First-principles data

| Crystal | Theory | r(Ru···F) of the scissile bond in the transition structure [Å] | F–B distance in the transition state, forming bond [Å] | ν‡ (magnitude of the imaginary frequency, fixed slab) [1/cm] | net Bader charge of the adsorbate at the transition state [e] | ZPE correction to E<sub>a</sub>,fwd [eV] |
|---|---|---|---|---|---|---|
| elementary step *RuOF<sub>4</sub> + *BH<sub>2</sub> → *RuOF<sub>3</sub> + *BH<sub>2</sub>F on the Ru(0001) surface | rev-vdW-DF2 | 2.30 | 2.14 | 148 | -1.56 | -0.01 |